HSE run on nitrogen on the oxygen site near the interface of a-HfO2 on a-In3GaZn2O8, a-HfO2 side, 0.5 Å from interface 1, local coordination 2 Hf + 1 In + 1 Zn (remark: one site in one model) finished: net spin moment (charge state +2) = 1 μB, length of the N atom's shortest bond, to O (charge state +2) = 1.336 Å, intrinsic atomic orbital (IAO) charge of the N atom (charge state +2) = -0.48 e, largest Hirshfeld spin of one atom, on N (charge state +2) = 0.49 μB
HSE run on Si vacancy with added H near the interface of SiO2 on the polar faces of 4H-SiC, 0.7 Å from the SiO2/4H-SiC(0001) Si-face interface (interface 1), on the 4H-SiC side (remark: one site in one model) finished: net spin moment (charge state 0) = 1 μB, length of the H atom's shortest bond, to C (charge state 0) = 1.096 Å, intrinsic atomic orbital (IAO) charge of the H atom (charge state 0) = 0.22 e, largest Hirshfeld spin of one atom, on C (charge state 0) = 0.59 μB